First-principles data

Ca3AsCl3 in Pm-3m, #221; DFT (r2SCAN); shear modulus G: 28 GPa; elastic modulus: 69 GPa